First-principles data

With DD-r²SCAN, we obtain for V_N-Hf_Al in wurtzite AlN (spin-polarized, total moment 1 μB at charge state -1 and 0 μB at charge state -2) (remark: such barriers missed their lab check, and real ones can be far lower) a classical electron trapping barrier from configuration-coordinate potential energy curves, defect charge -1 before capture of 0.11 eV and a Marcus electron-capture barrier, q = -1 of 0.10 eV.
Calculations on Li_Ga-Al_Ga in wurtzite GaN (spin-polarized, total moment 3 μB at charge state +1 and 2 μB at charge state 0) with r²SCAN (remark: the same atoms are lower as another defect; the spin is unsure; the carrier changes its orbital on the way; one charge would lose its carrier to a band; from an extrapolated curve; such barriers missed their lab check, and real ones can be far lower) yield a classical barrier for hole capture at charge state 0 (configuration-coordinate diagram) of 0.17 eV and a Marcus activation energy for hole capture by the defect in charge state 0 of 0.16 eV.
Calculations on H_i-B_C in 4H-SiC (quasi-cubic C site, spin moment 1 μB in charge state -1 and 0 μB in charge state -2) with HSE06 (remark: one charge is never the lowest (negative U); the pair isn't bound at some charges; one vibration describes it poorly; such barriers missed their lab check, and real ones can be far lower) yield a classical electron trapping barrier from configuration-coordinate potential energy curves, defect charge -1 before capture of 0.17 eV.
With DD-r²SCAN, we obtain for a C_O center in polar orthorhombic HfO2 (Pca21) (O site type: 4 × Hf at mean 2.18 Å, spin polarization 0 μB at q = +4 and 1 μB at q = +3, metastable minimum used for q = +3) (remark: it has rearranged away from the named sites; from an extrapolated curve; such barriers missed their lab check, and real ones can be far lower) a classical electron trapping barrier from configuration-coordinate potential energy curves, defect charge +4 before capture of 0.17 eV.
With HISS, we obtain for a V_Hf center in HfZrO4 (Pc) (spin-polarized, total moment 1 μB at charge state -3 and 0 μB at charge state -4) (remark: one charge is never the lowest (negative U); such barriers missed their lab check, and real ones can be far lower) a classical electron trapping barrier from configuration-coordinate potential energy curves, defect charge -3 before capture of 0.94 eV and a Marcus electron-capture barrier, q = -3 of 0.79 eV.
With HSE06, we obtain for H_i-Li_Ga in monoclinic Ga2O3 (on Ga bonded to 4 O at 1.84 Å on average, magnetization 1 μB per cell at charge 0 and 0 μB per cell at charge -1) (remark: the carrier changes its orbital on the way; such barriers missed their lab check, and real ones can be far lower) a classical electron trapping barrier from configuration-coordinate potential energy curves, defect charge 0 before capture of 0.36 eV and a Marcus electron-capture barrier, q = 0 of 0.58 eV.
With HSE06, we obtain for a V_Al center in theta-Al2O3 (Al site type: 4 × O at mean 1.77 Å, spin polarization 2 μB at q = -1 and 1 μB at q = -2, metastable minimum used for q = -1) (remark: from an extrapolated curve; such barriers missed their lab check, and real ones can be far lower) a classical electron trapping barrier from configuration-coordinate potential energy curves, defect charge -1 before capture of 2.20 eV and a classical barrier for hole capture at charge state -2 (configuration-coordinate diagram) of 0.08 eV.
Calculations on an Au_Ti center in rutile TiO2 (P42/mnm) (spin-polarized, total moment 0 μB at charge state -1 and 1 μB at charge state -2) with HSE06 (remark: depends on the cell's size; a lower state was found; from an extrapolated curve; such barriers missed their lab check, and real ones can be far lower) yield a classical electron trapping barrier from configuration-coordinate potential energy curves, defect charge -1 before capture of 0.00 eV.
With HSE06, we obtain for Au on Zr's site in monoclinic ZrO2 (P21/c) (net spin 1 μB at charge +2 and 0 μB at charge +1, in a metastable form at charge +1) (remark: the host also self-traps holes; such barriers missed their lab check, and real ones can be far lower) a classical barrier for hole capture at charge state +1 (configuration-coordinate diagram) of 0.12 eV.